First-principles data

Formula  Space group  Case  Theory  Remark  Result
cubic LaAlO₃  -  +1.6% axial strain in the [111] direction  SCAN  -  total energy per atom referenced to zero strain 3.342 meV atom⁻¹; σ (uniaxial, tension positive) 6.117 GPa
ScTaO₄  Cmc2₁  +2.4% axial strain in the [100] direction  MACE-MPA-0+D3(BJ) (machine-learned potential)  -  total energy per atom referenced to zero strain 3.879 meV atom⁻¹; σ (uniaxial, tension positive) 4.212 GPa
HfSiC2  R3m  -1% biaxial strain in the (0001) plane  DFT-PBEsol  -  total energy per atom referenced to zero strain 2.867 meV atom⁻¹; average in-plane stress (σxx + σyy)/2 (tensile > 0) -3.551 GPa
WMo  Cmmm  (001) in-plane biaxial strain of -1.2%  LAK  doubtful  total energy per atom referenced to zero strain 7.016 meV atom⁻¹
Pb₃CdSeTe₃  Pmmm  -3.6% axial strain in the [010] direction  DFT-PBEsol  doubtful  total energy per atom referenced to zero strain 17.14 meV atom⁻¹
Pd₂GeSi  P2₁  (001) in-plane biaxial strain of +2.4%, no out-of-plane cell relaxation  PET-OMat-S (machine-learned potential)  -  total energy per atom referenced to zero strain 14.97 meV atom⁻¹; average in-plane stress (σxx + σyy)/2 (tensile > 0) 6.032 GPa
K2La2SiC3O12  Pm  +0.75% biaxial strain in the (001) plane  DFT-PBEsol  -  total energy per atom referenced to zero strain 0.138 meV atom⁻¹; average in-plane stress (σxx + σyy)/2 (tensile > 0) 0.348 GPa
NaInS₂  R-3m  (0001) in-plane biaxial strain of +2%  DFT-PBEsol  -  total energy per atom referenced to zero strain 6.257 meV atom⁻¹; average in-plane stress (σxx + σyy)/2 (tensile > 0) 2.349 GPa
Au₂CuSn₃  C2/m  +1% axial strain in the [010] direction  MACE-MPA-0 (machine-learned potential)  -  total energy per atom referenced to zero strain 0.280 meV atom⁻¹; σ (uniaxial, tension positive) 0.407 GPa
Bi₃Sb₅  R3m  (0001) in-plane biaxial strain of -0.75%  MACE-MPA-0+D3(BJ) (machine-learned potential)  -  total energy per atom referenced to zero strain 0.554 meV atom⁻¹; average in-plane stress (σxx + σyy)/2 (tensile > 0) -0.366 GPa
Co  Fm-3m  under uniaxial strain of -1.5% in the [110] direction, other dimensions fixed  PET-OMat-S (machine-learned potential)  -  total energy per atom referenced to zero strain 2.637 meV atom⁻¹; σ (uniaxial, tension positive) -5.191 GPa
Sc₃In₂N₅  I4/mmm  (001) in-plane biaxial strain of +1%  PET-MAD-S 1.6 (machine-learned potential)  -  total energy per atom referenced to zero strain 2.542 meV atom⁻¹; average in-plane stress (σxx + σyy)/2 (tensile > 0) 3.358 GPa